| crystal | space group | case | functional | result |
|---|---|---|---|---|
| half-Heusler ScPdSb | F-43m | at 600 K | DFT (r2SCAN) | lattice thermal conductivity κ_L 6.2 W/m-K; lattice thermal conductivity κ_l in the absence of isotopic disorder 6.3 W/m-K; lattice thermal conductivity of a polycrystal with 100 nm grains 4.3 W/m-K; lattice thermal diffusivity 3.2 mm²/s; heat capacity at constant volume (C_v) 1.92 MJ/(m³ K); heat-capacity-weighted anharmonic linewidth-to-frequency ratio in percent 1.1 |
| rhombohedral HfMnO3 | R-3, rhombohedral | calculated at 600 K | r²SCAN+U | lattice thermal conductivity κ_L 3.2 W/m-K; lattice thermal conductivity κ_l in the absence of isotopic disorder 3.2 W/m-K; lattice thermal conductivity of a polycrystal with 100 nm grains 2.4 W/m-K; lattice thermal diffusivity 0.99 mm²/s; heat capacity at constant volume (C_v) 3.19 MJ/(m³ K); heat-capacity-weighted anharmonic linewidth-to-frequency ratio in percent 5.6 |
| triclinic MoN3Sr | P1, triclinic | calculated at 600 K | DFT (r2SCAN) | phononic part of the thermal conductivity for heat flow along the crystallographic a axis 3.2 W/m-K; lattice thermal conductivity κ_l in the b direction 2.2 W/m-K; phonon thermal conductivity parallel to c 2.1 W/m-K |
| orthorhombic GaO | Imm2, orthorhombic | calculated at 600 K | DFT (r2SCAN) | lattice thermal conductivity κ_L 14 W/m-K; lattice thermal conductivity κ_l in the absence of isotopic disorder 14 W/m-K; lattice thermal conductivity of a polycrystal with 100 nm grains 9.4 W/m-K; lattice thermal diffusivity 5.6 mm²/s; heat capacity at constant volume (C_v) 2.52 MJ/(m³ K); heat-capacity-weighted anharmonic linewidth-to-frequency ratio in percent 1.8 |
| rhombohedral MgSe | R3m, rhombohedral | calculated at 300 K | r²SCAN+rVV10 | phononic part of the thermal conductivity for heat flow along the crystallographic a axis 20 W/m-K; lattice thermal conductivity κ_l in the b direction 20 W/m-K; phonon thermal conductivity parallel to c 19 W/m-K |
| AgAuSe | P21 | at 300 K | r²SCAN+rVV10 | lattice thermal conductivity κ_L 0.70 W/m-K; lattice thermal conductivity κ_l in the absence of isotopic disorder 0.70 W/m-K; lattice thermal conductivity of a polycrystal with 100 nm grains 0.62 W/m-K; lattice thermal diffusivity 0.39 mm²/s; heat capacity at constant volume (C_v) 1.78 MJ/(m³ K); heat-capacity-weighted anharmonic linewidth-to-frequency ratio in percent 6.8 |
| rhombohedral N4Th3 | R-3m, rhombohedral | calculated at 300 K | DFT (r2SCAN) | lattice thermal conductivity κ_L 5.5 W/m-K; lattice thermal conductivity κ_l in the absence of isotopic disorder 5.5 W/m-K; lattice thermal conductivity of a polycrystal with 100 nm grains 3.7 W/m-K; lattice thermal diffusivity 2.7 mm²/s; heat capacity at constant volume (C_v) 2.05 MJ/(m³ K); heat-capacity-weighted anharmonic linewidth-to-frequency ratio in percent 3.3 |
| hexagonal O2Sc2Se | P6_3/mmc, hexagonal | calculated at 300 K | DFT (r2SCAN) | lattice thermal conductivity κ_L 13 W/m-K; lattice thermal conductivity κ_l in the absence of isotopic disorder 14 W/m-K; lattice thermal conductivity of a polycrystal with 100 nm grains 9.1 W/m-K; lattice thermal diffusivity 5.5 mm²/s; heat capacity at constant volume (C_v) 2.39 MJ/(m³ K); heat-capacity-weighted anharmonic linewidth-to-frequency ratio in percent 1.3 |
| rhombohedral Cu2Mn3NiO8 | R-3m, rhombohedral | calculated at 600 K | r²SCAN+U | phononic part of the thermal conductivity for heat flow along the crystallographic a axis 2.6 W/m-K; lattice thermal conductivity κ_l in the b direction 2.6 W/m-K; phonon thermal conductivity parallel to c 3.1 W/m-K |
| tetragonal AlCu2InS4 | I-42m, tetragonal | calculated at 600 K | DFT (r2SCAN) | lattice thermal conductivity κ_L 3.0 W/m-K; lattice thermal conductivity κ_l in the absence of isotopic disorder 3.0 W/m-K; lattice thermal conductivity of a polycrystal with 100 nm grains 1.6 W/m-K; lattice thermal diffusivity 1.5 mm²/s; heat capacity at constant volume (C_v) 2.04 MJ/(m³ K); heat-capacity-weighted anharmonic linewidth-to-frequency ratio in percent 6.7 |
| Sr3DyRhO6 | R-3c | at 300 K | DFT (r2SCAN) | lattice thermal conductivity κ_L 5.3 W/m-K; lattice thermal conductivity κ_l in the absence of isotopic disorder 5.4 W/m-K; lattice thermal conductivity of a polycrystal with 100 nm grains 3.8 W/m-K; lattice thermal diffusivity 2.2 mm²/s; heat capacity at constant volume (C_v) 2.43 MJ/(m³ K); heat-capacity-weighted anharmonic linewidth-to-frequency ratio in percent 1.7 |
| beta-O7Si2Y2 | - | calculated at 600 K | DFT (r2SCAN) | phononic part of the thermal conductivity for heat flow along the crystallographic a axis 5.0 W/m-K; lattice thermal conductivity κ_l in the b direction 3.0 W/m-K; phonon thermal conductivity parallel to c 3.9 W/m-K |